Si, (C_Si + Te_Si) complex, total magnetic moment 1 μB for q = +1 and 0 μB for q = 0 / HSE06 / transition level above valence band (+1/0) 0.52 eV / transition level below conduction band (+1/0) 0.62 eV
ordered Ga0.875Al0.125As (F-43m, #216), H_i, ordered phase of the alloy / DD-RSH-CAM (remark: a lower state may be missing; spin-orbit coupling matters here, and is left out; this method missed its lab check) / transition level above valence band (+1/-1) 0.84 eV / transition level below conduction band (+1/-1) 0.87 eV
gamma-InSe (R3m, #160), Co_i / r2SCAN+rVV10 with HSE06 band edges (remark: a lower state may be missing; less sure for a partly filled d or f shell; a charge may not be stable) / transition level above valence band (+2/+1) 0.02 eV / transition level below conduction band (+2/+1) 1.14 eV
zinc blende BAs, V_As, total magnetic moment 1 μB for q = 0 and 0 μB for q = -1 / r2SCAN (remark: the same atoms are lower as another defect; the spin is unsure; may be a broken-symmetry spin state; this method missed its lab check) / transition level above valence band (0/-1) 0.77 eV / transition level below conduction band (0/-1) 0.61 eV
sapphire (Al2O3), (Hf_Al + H_i) complex, lowest-energy configuration for each charge state / HSE06 (remark: not checked against measurements) / transition level above valence band (0/-1) 7.56 eV / pressure coefficient of the transition level's height above the valence band (0/-1) 15 meV/GPa / pressure coefficient of the transition level's depth below the conduction band (0/-1) 36 meV/GPa
GaN, (B_Ga + Be_i) complex, lowest-energy configuration for each charge state / DD-r2SCAN (remark: not checked against measurements) / transition level above valence band (+2/0) 3.16 eV / pressure coefficient of the transition level's height above the valence band (+2/0) 16 meV/GPa / pressure coefficient of the transition level's depth below the conduction band (+2/0) 21 meV/GPa
monoclinic HfO2, (H_i + O_i) complex, total spin moment of 0 μB in the +1 charge state and 1 μB in the 0 charge state, with a metastable structure in the 0 charge state / HSE06 (remark: one charge is never the lowest (negative U)) / transition level above valence band (+1/0) 2.57 eV / transition level below conduction band (+1/0) 3.15 eV
InP, (N_P + V_P) complex, lowest-energy configuration for each charge state / DD-r2SCAN / transition level above valence band (+3/+1) 0.21 eV / pressure coefficient of the transition level's height above the valence band (+3/+1) -109 meV/GPa / pressure coefficient of the transition level's depth below the conduction band (+3/+1) 197 meV/GPa
α-quartz GeO2 (P3121), Cd on Ge's site / DD-RSH-CAM (remark: the host's gap may be too wide) / transition level above valence band (-1/-2) 5.15 eV / transition level below conduction band (-1/-2) 3.22 eV